[r2SCAN+rVV10] (001) face of silicon (2×1 structure, rest of the surface covered with H), band of the bend of H bonded to two Si (the lower in wavenumber of 2 such; one mode per cell) at the reacting site after the step Cl* + H* → HCl(g) (with both atoms from the first of two neighbouring top atoms that aren't dimerised (SiH-Cl and SiH-H); each site atom also has an outer H), 2.4 nm² cell (remark: the product may have lower forms): ω_harm = 576 1/cm, harmonic frequency of the deuterated isotopologue (D replacing H) = 408 1/cm
[r2SCAN+rVV10] β-Si3N4(0001) with 6.0 NH2 and 6.0 NH per nm², band of the rock of NH2 bonded to two Si (one mode per cell) at the reacting site after the step N-H* + MoCl5 → N-MoCl4* + HCl, 1.5 nm² cell (remark: such values missed their lab check in r2SCAN+rVV10; the product may have lower forms; less sure, as it couples to atoms that were held): ω_harm = 754 1/cm
[DFT-PBEsol] α-cristobalite SiO2(101) with 4.9 single silanols per nm², band of the O-H stretch of OH bonded to Hf (the higher in wavenumber of 2 such; one mode per cell) at the reacting site after the step Hf-O-H* + SiH3(NiPr2) → Hf-O-SiH3* + HNiPr2 (earlier: HfCl4 binds at O-H and loses Cl as HCl, then H2O replaces the grafted group's Cl with OH, releasing HCl (three times)), 1.6 nm² cell (remark: such values missed their lab check in r2SCAN+rVV10; the product may have lower forms): ω_harm = 3753 1/cm
[DFT-r2SCAN] monoclinic HfO2, complex of C incorporated on the O sublattice and Si incorporated on the Hf sublattice, charge -2, at a 4-fold site of O, C1 symmetry, local vibrational mode: the highest of 2, mainly a stretch of O-Si (remark: its lab check passed, but had no case like this): harmonic vibrational wavenumber = 903 1/cm, wavenumber ν̃ in the harmonic approximation (Si-30 replacing Si-28 on the defect's Si site) = 899 1/cm, harmonic vibrational frequency with ¹⁸O substituted for ¹⁶O at an O site 1.67 Å from the defect Si atom = 866 1/cm
[HSE06 at r2SCAN's lattice] 4H-SiC, complex of Cl incorporated on the C sublattice and a H interstitial defect, 4H polytype, charge 0, Cs symmetry, local vibrational mode: the 2nd highest of 3, a bend or wag of H across its bond to Si: harmonic vibrational wavenumber = 1436 1/cm
[RPBE at r2SCAN's lattice] α-Al2O3 in R-3c, complex of N incorporated on the O sublattice and Si incorporated on the Al sublattice, charge 0, C1 symmetry, local vibrational mode: the only one, mainly a stretch of Si-N (remark: its lab check passed, but had no case like this): harmonic vibrational wavenumber = 964 1/cm